Calculated properties

monoclinic BeHgS2Se2Zn2 (space group P2) by PBEsol+D3(BJ) (remark: doubtful: it includes the strain energy of another functional's geometry) -> energy of mixing from HgZn3S2Se2 and HgBe3S2Se2 in the Cmm2 structure -3.970 meV/atom